Computed values

[RPBE ΔSCF on r2SCAN+rVV10 geometries] clean W(110) surface, surface W atom (bonded to H and 10 W, and to 2 C of the adsorbate; 0.1 Å above the adsorbate-free surface's top heavy atom) beside reacted EtI (split into C2H5 (on W) and I (on W)), surface concentration Γ = 0.88 nm⁻² (remark: its lab check passed, but had no case like this; other products may be lower): W 4f7/2 core-electron binding energy (CEBE) from E_F on a scale anchored to one measured line = 31.40 eV, W 4f7/2 core-level shift with respect to the substrate line = 0.01 eV